Calculated properties

BAl3Sb4 [P-4m2] by LDA → bulk modulus B 64 GPa
rock-salt SnS [Fm-3m] by r²SCAN → bulk modulus B 59 GPa [observed: SnS (alpha): bulk modulus 36.6 GPa]
rock-salt TiN [Fm-3m] by GFN1-xTB (tight binding) → bulk modulus B 237 GPa [observed: bulk modulus 318 GPa (rock-salt)]
ZrVCu6 [Pmm2] by MACE-MPA-0 (machine-learned potential) → bulk modulus B 132 GPa